With r²SCAN, we obtain for Ca2Ag2SiO5 (P-1) a density of 4.82 g/cm^3, a signed distance to the hull of all other phases (positive above) of 34 meV atom⁻¹ and a cohesive energy (E_coh) of 5.22 eV per atom.

Calculations on a (10-11)-oriented surface of iron silicide Fe9Si (R-3m) with r²SCAN yield a surface formation energy of 2.63 J/m^2.

With r²SCAN+rVV10, we obtain for SrLuAgTe3 (P21/m) an E_form of -1.37 eV per atom.

Calculations on TeO2F2 (I4_1md) with HSE yield a theoretical E_g^dir of 2.76 eV and a theoretical SOC-corrected band gap of 2.76 eV.

Calculations on the nickel boride Ni3B2 (P4/mbm) with r²SCAN yield a net magnetization of 0.00 μB per atom.

With r²SCAN, we obtain for the scandium iridium tin boride Sc2Ir5SnB2 (P4/mbm) a net magnetization of 0.00 μB per atom.

With r²SCAN+rVV10, we obtain for RuNF2 (C2/c) (remark: the magnetic order is undecided) a net magnetization of 0.06 μB per atom.

Calculations on Cu2TiO3(SeO3) (P-1) with r²SCAN+rVV10 yield a V/N of 11.7 A^3/atom.

Calculations on Rb7InGe8Te12 (R3) with r²SCAN+rVV10 yield an E_form of -0.49 eV per atom.

With r²SCAN+rVV10, we obtain for the magnesium scandium telluride Mg2Sc2Te5 (P-3m1) an E_form of -1.03 eV per atom.

With HSE06 fit to orders, we obtain for the copper iron rhodium oxide CuFeRh2O5 (P-6m2) (transition: Néel) a Weiss temperature θ from exchange constants fitted to HSE06 spin-configuration energies of -1696 K.

With r²SCAN+U, we obtain for the titanium ruthenium oxide TiRu3O6 (P6/mmm) (remark: the magnetic order is undecided) a largest local moment of 0.84 μ_B, a magnetization of 0.00 T, a magnitude of the spin polarisation of the Fermi-level density of states of 0.00 % and an energy by which FM order is favored over the best competing order of -1 meV per magnetic atom.